| formula | space group | case | method | remark | result |
|---|---|---|---|---|---|
| AuAl5S8 | F-43m | - | PBE | - | compression modulus 87 GPa |
| ZnBi | Pbca | - | PBEsol | - | DOS within ~0.4 eV of E$_F$ 0.151 states/eV per atom |
| GaAl$_2$P$_3$ | P3m1 | - | PET-MAD-S 1.6 (machine-learned potential) | - | G$_{VRH}$ 47.93 GPa; polycrystalline Young's modulus (Hill) 119.8 GPa; elastic constant C$_{11}$ 153.6 GPa; elastic constant C$_{12}$ 47.98 GPa; elastic constant C$_{13}$ 37.85 GPa; elastic constant C$_{33}$ 163.8 GPa |
| Y$_2$Ga$_2$AlInN$_6$ | P1 | P1 order with 43% unlike pairs | PBEsol | doubtful: it includes the strain energy of another functional's geometry | energy per atom referenced to the P1-ordered phase with 71% unlike pairs 0.300 meV per atom |